Simulation summary

Q: What does r2SCAN molecular dynamics give for the recoil ejection of GeH from the surface of Ge(100)(2×1) with every dimer capped by SH on one atom and H on the other, the SH groups all on the same side of the row (GeH group with 3 Ge–Ge bonds to the solid and its Ge at 2.34 Å below the outermost atom, launched as a whole with 7.901 eV along the outward normal, 1.28 nm² surface cell, T = 0 K, single trajectory)?
A: The Δz of GeH at 126.38 fs is 3.51 Å, the Δz of GeH at 156.99 fs is 4.01 Å, the Δz of GeH at 190.96 fs is 4.51 Å and the Δz of GeH at 228.43 fs is 5.01 Å.

Task: estimate the r2SCAN molecular dynamics result for the recoil ejection of Hf from the surface of hydroxylated monoclinic HfO2(001), with 7.6 bridging OH per nm², then modified (OH replaced by F: 0.9 per nm²) (kick along the outward normal to Hf, 5 Hf-O and 1 Hf-F bonds to the surface, 1.75 Å below the highest atom, 1.06 nm² cell at 0 K) (remark: not checked against measurements).
Answer: estimated kinetic energy of outward center-of-mass motion of escaped HfFO(OH) for a recoil of 17.76 eV 2.70 eV, estimated kinetic energy of outward center-of-mass motion of escaped HfFO(OH) for a recoil of 21.22 eV 6.62 eV and estimated kinetic energy of outward center-of-mass motion of escaped HfFO(OH) for a recoil of 35.36 eV 19.55 eV